| Formula | Space group | Case | Method | Remark | Result |
|---|---|---|---|---|---|
| rhombohedral Cd<sub>4</sub>MgSe<sub>2</sub>Te<sub>3</sub> | R3m | - | HISS | - | volume 31.9 Å³/atom |
| NiAs-type chromium monotelluride | P6<sub>3</sub>/mmc | - | r2SCAN | without LO-TO splitting | top optical phonon 204 cm-1 |
| tetragonal SnNiAu<sub>2</sub> | P4/mmm | - | PBEsol | - | volume 16.4 Å³/atom |
| tetragonal HfGeO<sub>4</sub> (hafnium germanate) | I-4m2 | - | r2SCAN | - | hole mass (harmonic mean over directions) 3.416 m_e |
| cubic AlCu | Pm-3m | +1.6% biaxial strain parallel to (001) | HISS | - | lowest optical phonon at the zone centre (negative if imaginary) 247.4 cm⁻¹ |
| tetragonal PtMo<sub>2</sub>Ta | P4<sub>2</sub>/mmc | - | HSE06 | doubtful: it includes the strain energy of another functional's geometry | energy of formation -0.20 eV/atom |
| Pb4Cd2Se5Te | P-3m1 | - | BEEF-vdW | - | mean electron mass 0.17 m_e |
| monoclinic Zn<sub>2</sub>Mg<sub>3</sub>O<sub>5</sub> | C2/m | -1.5% biaxial strain parallel to (010) | r2SCAN | - | volume 9.3 Å³/atom |
| trigonal MnSeF | P3m1 | - | HSEsol | - | largest spin moment on one atom 4.168 μB |
| tetragonal Mo<sub>2</sub>W<sub>4</sub>TiTa | P-4m2 | - | r2SCAN | - | energy of formation -0.10 eV/atom |
| monoclinic InBiF<sub>4</sub> | C2/c | - | r2SCAN+SOC | - | mean electron mass 0.85 m_e |
| ScAl2CNO | R-3m | +1.5% uniaxial strain along [11-20] | r2SCAN | - | lowest optical phonon at the zone centre (negative if imaginary) 116.0 cm⁻¹ |